Computed values

- the aqueous cleavage of the Si-Cl bond of Si(SiH3)3-Cl (a cluster model of silicon after a halogen's etch) by F⁻, 1 further explicit water, etchant at 1 mol/L, associative path: ωB97M-V/C-PCM//B3LYP-D4 (remark: this method missed its lab check; the change with temperature is unreliable; rough, as its top isn't a saddle; with so few waters the separated reactants lie too high, so the etchant seems too reactive) lg(k/s⁻¹) per bond from Eyring theory at 80 °C and c(etchant) = 1 mol/L 7.2
- the gas-phase dissociative ionization e⁻ + CClI3 → CClI2⁺ + I + 2 e⁻: CCSD(T)//ωB97X-D3(BJ) thermochemical onset at 0 K 9.19 eV
- the gas-phase dissociative electron attachment e⁻ + YH2 → YH + H⁻: PBE0-D3(BJ)//ωB97X-D3(BJ) (remark: not checked against measurements) thermochemical onset at 0 K 2.13 eV
- aluminum [Fm$\bar{3}$m, cubic], defect pair formed by two off-centre F-on-Al substitutionals, 108-site supercell, 2.27 Å apart, on lattice sites 3.99 Å apart, sharing 2 host neighbours, each F beside 3 Al: RPBE on rescaled r2SCAN geometries (remark: the same calculation in r2SCAN missed its lab check on indium's pairs in Cu and Ag; takes r2SCAN's k-mesh correction, which is too large for this functional; may include binding to the vacancy beside F; the interaction reaches far, so further shells and periodic images may matter) binding energy E$_b$ (positive values indicate an attractive interaction) 0.387 eV
- clean W(110) surface with adsorbed CH3CO2H, intact molecule, surface coverage 0.88 nm^-2: r2SCAN+rVV10 (remark: at best metastable, as a reacted form is lower in r2SCAN+rVV10) E$_{def}$(surface) 0.25 eV, deformation energy of the adsorbate 3.96 eV, adsorbate-surface interaction energy E$_{int}$ at the adsorbed geometry -6.33 eV, E$_{ads}$,nl (nonlocal dispersion part of the adsorption energy) -0.43 eV
- gaseous CrO(OH)⁺, triplet, cation of: hydroxooxochromium: ωB97X-D3(BJ) center-to-ligand d$_{min}$(Cr–O) 1.508 Å, longest Cr(center)–O(ligand) distance 1.707 Å, O–Cr–O interatomic angle 139 degrees
- pristine Ru(0001), (cyclopentadienyl)tris(dimethylamido)hafnium adsorbed on a full inhibitor layer of benzenethiol (bound by PhSH → C6H5* + S* + ½ H2; 1.9 per nm²), less one molecule per cell,, 1.57 nm² slab cell, gas phase at 10 Pa: transition-state theory on r2SCAN+rVV10 (remark: not checked against measurements; with estimated vibrations) log₁₀ of the equilibrium fractional surface coverage of the undissociated molecule at 250 °C, reactions excluded 0.0
- a C dangling bond (backed by three Si) near the interface of SiO2 on the polar faces of 4H-SiC (model 4), 0.8 Å into the 4H-SiC from interface 2, the C face, (000-1), of 4H-SiC against SiO2, total charge 0, reaction: C• + H2 → C-H + H: DFT (r2SCAN) (remark: one path at one site in one model; the same calculation in HSE06 missed its lab check) energy barrier from the initial state to the transition state 0.41 eV, energy of the transition state relative to the final state 0.30 eV, reaction energy, ΔE 0.12 eV
- the reaction Ir(MeCp)(chd)(g) + 15/2 H2(g) → Ir(s) + C6H6(g) + 6 CH4(g), chd: 1,3-cyclohexadiene: r2SCAN+rVV10//rev-vdW-DF2 (remark: this method missed its lab check, putting depositions too far uphill) ΔE$_{el}$ for the reaction -7.93 eV, ΔG$_{rxn}$ (200 °C, each gas at 1 bar) -6.48 eV, ΔG$_{rxn}$ (300 °C, each gas at 1 bar) -6.39 eV, ΔG$_{rxn}$ (400 °C, each gas at 1 bar) -6.28 eV
- HfZrO4 [P-1], Cr on Hf's site, an ordered alloy: DD-RSH-CAM d$_{min}$(Cr–O), q = +1 1.83 Å, magnitude of the Cr displacement from its lattice site for defect charge +1 0.36 Å, d$_{min}$(Cr–O), q = 0 1.79 Å, magnitude of the Cr displacement from its lattice site for defect charge 0 0.28 Å, d$_{min}$(Cr–O), q = -1 1.92 Å, magnitude of the Cr displacement from its lattice site for defect charge -1 0.26 Å
- adlayer of MeCp on Al/Sc-terminated Al3Sc(111), A = 1.16 nm²: r2SCAN+rVV10//rev-vdW-DF2 (remark: not checked against measurements; the surface itself rearranges) average formation energy per adsorbate with respect to CH$_4$ and H$_2$ gases, 3.4 adsorbates/nm² 6.25 eV
- neutral F atom interacting with a neutral Cd atom in vacuum, lowest-energy state found, with respect to the isolated atoms: scalar-relativistic r2SCAN (remark: not checked against measurements) interaction energy ΔE$_{int}$ at 0.5 Å 865.5 eV, interaction energy ΔE$_{int}$ at 0.6 Å 479.7 eV, interaction energy ΔE$_{int}$ at 0.7 Å 279.8 eV, interaction energy ΔE$_{int}$ at 0.8 Å 169.9 eV, interaction energy ΔE$_{int}$ at 0.9 Å 105.8 eV, interaction energy ΔE$_{int}$ at 1 Å 66.74 eV
- aqueous-phase deprotonation step [ZrF$_2$(OH)$_2$(H$_2$O)$_2$] → [ZrF$_2$(OH)$_3$(H$_2$O)]⁻ + H⁺: PBE0-D3(BJ)/SMD//B3LYP-D4 with 12 explicit outer waters (remark: the same calculation in ωB97M-V/SMD missed its lab check; the method's mean absolute error on like measurements is 2.2 log units) pKa value at 25 °C 5.0
- the reaction SiI3OH* → SiI3* + OH* on Si-terminated tetragonal MoSi2(112): RPBE//rev-vdW-DF2 (remark: only an estimate, as no saddle converged; further bonds break past the saddle) apparent activation energy relative to the gas-phase reactant 0.28 eV
- V_O + 2 H near the a-Al$_2$O$_3$/a-In$_3$GaZn$_2$O$_8$ interface, within non-crystalline In$_3$GaZn$_2$O$_8$, 2.6 Å from interface no. 1: DFT (r2SCAN) (remark: one site in one model; the glass itself may hold the carrier; the passivant doesn't stay bonded at the defect; the defect moves or rebonds away from this site; includes a wider rearrangement of the stack; an unsure charge correction; the same calculation in HSE06 missed its lab check) +4/+2 CTL referenced to the VBM of amorphous In$_3$GaZn$_2$O$_8$ 0.87 eV
- pristine Mo(110), reaction [CH3S]* + Mo(CO)6 → [CH3S]Mo(CO)5* + CO at a full inhibitor layer of methanethiol (bound by MeSH → CH3S* + ½ H2; 7.8 per nm²), 1.54 nm² slab cell, gas phase at 10 Pa: transition-state theory on optB88-vdW//r2SCAN+rVV10 (remark: not checked against measurements; from a constrained structure, not a true saddle; with estimated vibrations) Arrhenius E$_a$ of the reaction from the adsorbed state at 250 °C 1.91 eV, decadic logarithm of the rate coefficient in s⁻¹ for reaction out of the adsorbed state at 250 °C -9.5, log10 of the reactive sticking probability at 250 °C -21.7